First-principles data

According to HSE06 + SOC, n-type carriers in zinc-blende BeSe (space group F4̄3m, #216) has a thermopower at 600 K for a doping level of 1e+18 cm⁻³ of -555 μV/K, a thermopower at 600 K for a doping level of 1e+19 cm⁻³ of -358 μV/K, a thermopower at 600 K for a doping level of 1e+20 cm⁻³ of -173 μV/K and a thermopower at 600 K for a doping level of 1e+21 cm⁻³ of -51 μV/K.